monoclinic ZrO<sub>2</sub>(-111) hydroxylated to 4.5 bridged OH groups/nm², N atom (bonded to 2 C and Zr) of intact adsorbed ZrCp(NMe2)3, surface coverage 0.75 nm⁻²
functional: PBEsol ΔSCF on r2SCAN+rVV10 geometries
remark: not checked against measurements; partly dissociated, with a bond stretched by over 18%; a bond of the surface opens
N 1s core-level shift (CLS) vs. gas-phase CpZr(NMe2)3 N bonded to 2 C and Zr, mean of 3 alike atoms: -0.87 eV

periclase (magnesium oxide), Li<sub>Mg</sub>-N<sub>O</sub> associate, most favourable atomic arrangement for each defect charge
functional: HSE06
remark: the supercell may bias an open shell's anisotropy; not checked against measurements
Fermi level above E<sub>V</sub> at which the stable charge state changes between +3 and 0, for a hydrostatic volume change of -1.5%: 1.183 eV
Fermi level above E<sub>V</sub> at which the stable charge state changes between +3 and 0, for a hydrostatic volume change of +1.5%: 1.312 eV
E<sub>v</sub>-referenced +3/0 charge-state transition energy at -2% biaxial strain in the (001) plane, most favourable orientation: 1.085 eV
E<sub>v</sub>-referenced +3/0 charge-state transition energy at +2% biaxial strain in the (001) plane, most favourable orientation: 1.351 eV
(+3/0) charge transition level above the VBM at -1% strain under uniaxial stress along [110], most favorable defect orientation: 1.197 eV
(+3/0) charge transition level above the VBM at +1% strain under uniaxial stress along [110], most favorable defect orientation: 1.244 eV

CH<sub>2</sub>CHC(a) → CHCHC(a) + H(a) on the Rh(100) facet
functional: optB88-vdW//rev-vdW-DF2
remark: the same calculation in rev-vdW-DF2 missed its lab check
barrier height from the adsorbed reactant to the transition state: 0.77 eV

In<sub>2</sub>SeTe bilayer of GaSe-type layers in AbbA BccB stacking, the lower layer Te-In-In-Se and the upper Se-In-In-Te from the bottom, stacking sequence read from the bottom up, capital letters denote anions
functional: optB86b-vdW
remark: not checked against measurements
ΔV (top vacuum − bottom vacuum): 18.3 mV
interlayer shear mode frequency in the rigid-layer approximation: 14.0 cm-1
out-of-plane rigid-layer mode frequency: 22.5 cm-1
difference in mean electrostatic potential at the atomic sites (upper layer minus lower): 16.2 mV